Computed values

gas-phase ligand exchange Pt(CH3)3Cp + Si2H6 → PtH(CH3)2Cp + CH3SiH2SiH3 | PBE0-D3(BJ)//ωB97X-D3(BJ) (remark: not checked against measurements) | enthalpy of reaction at 298 K -55.3 kJ mol⁻¹
vapor-phase conversion of RhCl(PF3)2 to Rh((CH3)3CNH)(PF3)2 by protonolysis with (CH3)3CNH2 (byproduct HCl) | collision-limit rate theory on ωB97M-V//ωB97X-D3(BJ) (remark: this method missed its lab check on rates; no saddle was found, and the real rate may be far lower; the pair may be trapped as a complex) | upper bound on log10(k∞/cm³ molecule⁻¹ s⁻¹) at 100 °C -21.8 | upper bound on log10(k∞/cm³ molecule⁻¹ s⁻¹) at 200 °C -19.6 | upper bound on log10(k∞/cm³ molecule⁻¹ s⁻¹) at 300 °C -18.1 | upper bound on log10(k∞/cm³ molecule⁻¹ s⁻¹) at 400 °C -17.1
scission of surface-bound Mo(CH2CHCH2)3(CH2CHCH) into surface-bound Mo(CH2CHCH2)3 and CH2CHCH on Mo(110) predosed with O to 9.1 atoms/nm², surface cell area 1.75 nm² | rev-vdW-DF2 (remark: this method puts whole depositions too far uphill) | surface reaction energy ΔE, each adsorbate in its own cell -0.83 eV
rutile germanium dioxide (P42/mnm), aluminum-antimony pair (AlGe–SbGe), lowest-energy configuration for each charge state | r2SCAN (remark: not checked against measurements) | minimum principal component of the elastic dipole tensor for q = 0 (positive = expansive) 6.3 eV | intermediate principal elastic dipole component, charge 0 (sign convention: positive = expansive) 9.7 eV | largest principal value of the elastic dipole tensor in charge state 0 (positive for lattice expansion) 11.4 eV
fluorine-terminated m-HfO2(001) with a bridging F density of 7.6 nm⁻², N atom (bonded to 3 H, and to Hf of the surface; donating an H bond to O) of intact adsorbed NH3, θ = 0.95 nm⁻² | r²SCAN ΔSCF on r²SCAN+rVV10 geometries (remark: not checked against measurements; one of several forms of this termination; the surface is metastable, as it has a lower form) | shift in N 1s core ionisation energy relative to nitrogen attached to 3 H in NH3 gas 0.75 eV | initial-state N 1s chemical shift referenced to N bonded to 3 H atoms in the free NH3 molecule 2.53 eV | screening contribution to the N 1s binding energy shift with respect to N bound to 3 H atoms in gaseous NH3 -1.78 eV
reaction Ni(acac)* → Ni* + acac* on Ni2Al3(10-11), acac: acetylacetonate | non-spin-polarized r²SCAN+rVV10//rev-vdW-DF2 (remark: the same calculation in rev-vdW-DF2 missed its lab check; these minima needn't be the lowest) | ΔE‡_fwd relative to the local minimum adjoining the TS on the reactant side 0.341 eV | reverse Ea from the product-side minimum next to the TS 0.035 eV
carbon (C) (Fd-3m), tungsten on a lattice site (WC), charge +1, spin 1/2, about D2d symmetry, nucleus: C with 3 C at 1.50 to 1.52 Å and 1 W at 1.86 Å, 1.86 Å from the atom with the most spin, mean of 4 alike | r²SCAN on HSE06 geometries (remark: in a test radical the isotropic part was over 25% off the all-electron value) | A_iso(¹³C) -12.7 MHz | axial component b of the carbon-13 hyperfine tensor (A∥ = a + 2b) -0.81 MHz
clean Ge(001)-(2×1) surface, band of the antisymmetric Ge-H stretch of GeH3 bonded to Ge (2 modes per cell) at the reacting site after the step GeH4(g) → GeH3* + H* (at the two atoms of one dimer (bare Ge and bare Ge)), cell area 2.6 nm² | r²SCAN+rVV10 (remark: the product may have lower forms) | intensity-weighted average harmonic wavenumber 2138 1/cm | anharmonic wavenumber estimated from a Morse potential 2060 1/cm | harmonic wavenumber after deuteration (H → D) 1524 1/cm
bare monoclinic ZrO2(-111), reaction Ti(OiPr)4 → Ti(OiPr)3* + OiPr* (dissociative adsorption), 1.33 nm² supercell | r²SCAN+rVV10 (remark: charges from the smooth valence density) | combined Bader charge of the gas-phase-derived atoms in the adsorbed product state -0.11 e
gaseous CH2ClI, name: chloroiodomethane | G0W0@ωB97X-D3(BJ)//ωB97X-D3(BJ) | ionisation energy of occupied level 1, counted from the highest, degenerate levels grouped 10.0 eV | ionisation energy of occupied level 2, counted from the highest, degenerate levels grouped 11.4 eV | ionisation energy of occupied level 3, counted from the highest, degenerate levels grouped 11.8 eV | ionisation energy of occupied level 4, counted from the highest, degenerate levels grouped 14.0 eV | ionisation energy of occupied level 5, counted from the highest, degenerate levels grouped 15.3 eV | ionisation energy of occupied level 6, counted from the highest, degenerate levels grouped 16.6 eV
ZnF2 in its bulk form (P42/mnm), etch reaction ZnF2(s) + 2 CF3COOH(g) → Zn(CF3COO)2(g) + 2 HF(g) | HSE06-D3(BJ)//r²SCAN+rVV10 (remark: only r2SCAN+rVV10 has a lab check's verdict) | total reaction energy per atom removed 2.10 eV
RhH(PF3)4(ads) → Rh(PF3)4(ads) + H(ads) on Rh(111) at a PF3 precoverage of 1.9 nm⁻², surface cell area 1.57 nm² | harmonic transition-state theory on RPBE//rev-vdW-DF2 (remark: may be too fast, as any rise to the separated fragments isn't counted; the reactant is unbound in this method, so this means little) | log10 kf(200 °C) in s⁻¹ 11.7 | log10 kf(300 °C) in s⁻¹ 11.9 | log10 kf(400 °C) in s⁻¹ 12.1
β-Ga2O3 (C2/m), Sb on Ga's site, on the Ga site with 6 O neighbours at a mean 2.00 Å, net spin 1 μB at charge +1 and 0 μB at charge 0 | HISS (remark: one charge is never the lowest (negative U)) | generalized coordinate change ΔQ, charge states +1/0 2.52 amu^½ Å | largest shift in atomic position between the relaxed +1 and 0 charge states 0.25 Å
a rearranged form of amorphous Si3N4 with F and NH, after adsorbing 3.4 HF per nm², 1.16 nm² cell | r²SCAN+rVV10 (remark: a rebuilt layer, which a real surface needn't reach; one patch of a glass that a learned potential made) | surface-modification-induced change in vacuum level relative to the electrostatic potential at the slab center -0.38 eV
aqueous cleavage of the Si-Si bond of SiH(OH)-Si on an edge of a ten-atom silicon cage capped with H, as on a (100) face (a cluster model of silicon), by F⁻ with NH4⁺, reactants plus 3 explicit H2O, preformed etchant complex conc. 1 M, associative mechanism | PBE0-D3(BJ)/SMD//B3LYP-D4 (remark: this method missed its lab check) | Gibbs free energy of the reactant complex relative to the separated reactants at 25 °C 8.4 kJ mol⁻¹ | G_rel of the 1st TS (forming Si–F bond, 25 °C, zero at separated reactants) 49.3 kJ mol⁻¹ | ΔG for forming the first intermediate, an adduct, from the separate reactants at 25 °C 34.4 kJ mol⁻¹ | Gibbs free energy ΔG at 25 °C of the second transition state, in which the Si–Si bond breaks, referenced to infinitely separated reactants 48.6 kJ mol⁻¹ | free energy of intermediate 2, with the bond cleaved and a new group on the centre, relative to the isolated reactants at 25 °C 37.4 kJ mol⁻¹ | free energy of the H-transfer transition state TS3 relative to the isolated reactants at 25 °C 40.2 kJ mol⁻¹
(0001)-oriented wurtzite ZnO between short-circuited nitrogen-terminated ZrN(111) electrodes, film thickness 8 cation planes, misfit strain taken up by rock-salt ZrN, sharp interfaces, no domain walls, P directed away from the interface at plane 1 | r²SCAN+rVV10 (remark: not checked against measurements) | average Bader charge of the cations in cation plane 7 1.27 e | average Bader charge of the cations in cation plane 8 1.25 e